Simulation summary

| compound | space group | functional | remark | theoretical band gap [eV] |
|---|---|---|---|---|
| Hf2ZrS4Te2 | C2/m | PBE+D3(BJ) | doubtful: the gap is so narrow that the bands may be crossed or inverted | 0.1 |
| WGeSi | Cmcm | PW91 | - | 0.0 |